Simulation summary

formula, space group, case, theory, remark, result
"hydroxylated wurtzite ZnO(0001), with 5.6 bridging OH per nm²", -, "surface Zn atom (bonded to 3 O, and to O of the adsorbate; 1.3 Å below the adsorbate-free surface's top heavy atom) beside intact adsorbed CO, coverage 0.92 per nm²", r2SCAN on r2SCAN+rVV10 geometries, the slab has an unscreened polarization field; a bond of the surface opens, Zn Bader charge (ground state) 1.30 e; Bader charge of Zn with the core hole (hole charge included) 1.88 e
P replacing one Si atom near the interface of the Si₃N₄/Si(001) stack after H addition, -, "9.3 Å deep in Si, measured from interface 1", DFT-HSE06, one site in one model, "integrated spin density in charge state +1 1 Bohr magnetons; max. Hirshfeld spin per atom (P, q = +1) 0.28 Bohr magnetons"
W, #229, "ordered alloy formed by replacing 1 out of every 16 W atoms with Bi, uncharged W₁₅Bi ordered cell, symmetry Pm-3m", RPBE, -, average cell edge a reduced to the host unit cell 3.223 Å
bare TiN(100) surface, -, "band of the antisymmetric Si-C stretch of CH3 bonded to Si (mixed with the rock of CH3 bonded to Si; the lower in wavenumber of 2 such; 2 modes per cell) at the reacting site after the step SiMe3Cl → SiMe3* + Cl*, 1.2 nm² supercell", rev-vdW-DF2, the product may have lower forms, average length of the stretching bonds 1.892 Å
a-In-Ga-Zn-O (In:Ga:Zn = 2:1:3) containing an H_i defect, -, "162-atom supercell, sample 7", r2SCAN + transition-state theory, a learned potential made the glass; not checked against measurements, "H/D diffusivity ratio, DH/DD, at 100 °C 2.1; H/D diffusivity ratio, DH/DD, at 200 °C 1.8; H/D diffusivity ratio, DH/DD, at 300 °C 1.7; H/D diffusivity ratio, DH/DD, at 400 °C 1.6"
Si-I, -, "chromium–zinc complex (Crᵢ–Zn_Si), charge +1, spin 3/2, about C3v symmetry, nucleus: Si with 4 Si at 2.34 to 2.40 Å and 1 Cr at 2.57 Å, 2.57 Å from the atom with the most spin, mean of 3 alike", r2SCAN on HSE06 geometries, may be spin-contaminated; the isotropic part lacks core polarization, isotropic hyperfine constant a(²⁹Si) 6.70 MHz; anisotropic HF interaction constant b for ²⁹Si (defined by A∥ = a + 2b) 1.39 MHz
beta-Ga₂O₃, #12, "substitutional lead impurity at the gallium site (Pb_Ga), on Ga bonded to 6 O at 2.00 Å on average, magnetization 1 μB per cell at charge 0 and 0 μB per cell at charge -1", HISS, "one charge is never the lowest (negative U); the host also self-traps holes; such barriers missed their lab check, and real ones can be far lower", "hole capture barrier Eb (classical, CCD, initial charge state q = -1) 1.99 eV; Marcus activation energy for hole capture by the defect in charge state -1 1.51 eV"
Pca2₁ HfO₂ with Mg on 3.12% and Nb on 6.25% of the cation sites, -, "relaxed lattice parameters and positions (zero stress), one Hf₂₉Nb₂MgO₆₄ SQS, no configurational averaging", DFT-r2SCAN, not checked against measurements, bulk modulus (Voigt–Reuss–Hill average) 210 GPa; VRH shear modulus 113 GPa